Relaxed structures from a DFT study of S on Se's site in free-standing monolayer 1T-SnSe2

They can include metastable forms and reference structures, such as a clean host or a free molecule. Learned potentials proposed many of the starting structures, and made any amorphous part.

A slab (SSe71Sn36, charge +1, net moment 1 μB), relaxed in HSE06:
108
Lattice="22.9362 0 0 -11.4681 19.8634 0 0 0 19" pbc="T T F"
Se 1.93 1.093 7.853
Se 5.761 1.098 7.936
Se 17.176 1.098 7.933
Se 21.008 1.093 7.852
Se 0 4.435 7.852
Se 3.838 4.422 7.904
Se 19.099 4.423 7.903
Se -1.92 7.75 7.934
Se 1.92 7.75 7.933
Se -7.627 17.636 7.936
Se 7.628 17.636 7.933
Se 11.469 17.639 7.904
Se 9.571 1.106 8
Se 13.365 1.106 8
Se 7.664 4.417 7.974
Se 11.468 4.416 8.005
Se 15.272 4.418 7.973
Se 5.747 7.739 7.972
Se 9.564 7.728 8
Se 13.374 7.728 8.001
Se 17.189 7.738 7.973
Se -3.832 11.046 7.999
Se 3.832 11.046 7.998
Se 7.648 11.034 8.003
Se 11.469 11.028 8
Se 15.289 11.034 8.004
Se 0 11.053 7.991
Se -5.729 14.332 8
Se -1.912 14.346 8.02
Se 1.912 14.345 8.018
Se 5.73 14.332 7.998
Se 9.551 14.328 7.972
Se 13.386 14.328 7.974
Se -3.807 17.647 7.993
Se 3.807 17.648 7.99
Se 0 17.658 8.02
Sn 0 0.031 9.412
Sn -1.884 3.295 9.411
Sn 1.885 3.295 9.412
Sn 3.82 0.002 9.458
Sn 19.117 0.002 9.455
Sn 5.721 3.309 9.491
Sn 17.216 3.309 9.489
Sn -3.814 6.611 9.489
Sn 0 6.618 9.456
Sn 3.815 6.611 9.488
Sn 7.646 6.622 9.544
Sn 15.29 6.621 9.546
Sn -1.908 9.932 9.542
Sn 1.909 9.932 9.54
Sn 11.468 13.241 9.544
Sn -9.561 16.565 9.491
Sn -5.731 16.555 9.543
Sn 5.732 16.555 9.54
Sn 9.562 16.565 9.489
Sn -3.823 19.86 9.543
Sn 3.824 19.861 9.542
Sn 9.555 3.311 9.571
Sn 13.382 3.311 9.57
Sn 11.468 6.624 9.572
Sn -5.733 9.93 9.57
Sn 5.734 9.93 9.569
Sn 9.559 9.93 9.571
Sn 13.377 9.93 9.572
Sn -7.646 13.244 9.57
Sn -3.818 13.245 9.589
Sn 0 13.245 9.581
Sn 3.819 13.244 9.587
Sn 7.647 13.244 9.569
Sn -1.909 16.551 9.584
Sn 1.909 16.552 9.581
Sn 0 19.859 9.589
S 0 2.207 10.807
Se 3.773 2.209 11.019
Se 19.163 2.208 11.017
Se -1.887 5.474 11.018
Se 1.888 5.475 11.018
Se -9.583 18.802 11.019
Se 9.582 18.802 11.017
Se 7.61 2.211 11.099
Se 11.469 2.209 11.136
Se 15.327 2.211 11.098
Se 5.713 5.506 11.076
Se 9.547 5.518 11.126
Se 13.389 5.518 11.126
Se 17.224 5.505 11.076
Se -3.808 8.795 11.098
Se 0.001 8.791 11.081
Se 3.808 8.796 11.096
Se 7.641 8.82 11.125
Se 11.468 8.828 11.136
Se 15.296 8.82 11.126
Se -5.736 12.137 11.136
Se -1.908 12.121 11.135
Se 1.909 12.121 11.134
Se 5.736 12.138 11.134
Se 9.562 12.147 11.125
Se 13.375 12.147 11.126
Se 0.001 15.449 11.148
Se -7.666 15.478 11.099
Se -3.836 15.46 11.136
Se 3.837 15.46 11.134
Se 7.666 15.478 11.097
Se 11.468 15.473 11.076
Se -5.766 18.778 11.084
Se -1.927 18.766 11.137
Se 1.929 18.766 11.135
Se 5.767 18.778 11.081
